We ran r²SCAN on TaMgYCaO6 [Pc] and found that its V/N is 12 Å3/atom.
We ran r²SCAN on Al2Ag6Ta [I4/mmm] and found that its formation energy per atom is -0.1 eV/atom.
When Mg3NiO4 [Cm] is calculated with r²SCAN+U, the V/N is 12 Å3/atom.
We ran r²SCAN on the TaHfAlSr3O9(01-13) surface [P3c1] and found that its surface energy per unit area is 1.4 J/m².
When the HfCu2I6(120) surface [P1] is calculated with r²SCAN+D4, the surface energy per unit area is 0.2 J/m².
We ran r²SCAN on MgTa2N3 [P63/mcm] and found that its magnetic moment per atom is 0.0 μB per atom.
When Au2Sc [I4/mmm] is calculated with r²SCAN, the minimum over directions of the r2SCAN phonon-limited resistivity ρ at 300 K is 9.53 μΩ·cm, the r2SCAN electrical resistivity anisotropy ratio (max/min) is 1.18, the electrical resistivity due to phonon scattering at 77 K, calculated with Ziman's formula and the r2SCAN functional is 1.88 μΩ·cm, the r2SCAN relative temperature coefficient of the electron-phonon resistivity, d(ln ρ)/dT, at 300 K is 0.354 % per K, the electron transport lifetime τtr at 300 K (Drude model, r2SCAN) is 22.8 fs and the intraband plasma energy at the r2SCAN level is 4.62 eV.
When the H(i) defect in Al2Mn3Si4 [C222] is calculated with r²SCAN (remark: may include the filling of a band), the binding energy of an extra hydrogen atom to the host lattice is -1.05 eV.